Compound  System  Method  Remark  EIS − [E(neutral passivated site) + E(HF, gas)] [eV]  Transition-state energy relative to the isolated neutral passivated site and gas-phase HF [eV]  Final-state energy relative to the isolated neutral passivated site and gas-phase HF [eV]  Total-energy change from separated reactants to separated products [eV]
Ge dangling bond backed by two Si and one Ge near the interface of SiO2 on relaxed Si0.25Ge0.75(001)  0.9 Å into the Si0.25Ge0.75 from interface 1, total charge 0, reaction: Ge-H + HF → Ge-F + H2  HISS  one path at one site in one model; an end point may not be fully relaxed; not checked against measurements  -0.15  1.88  0.80  -0.19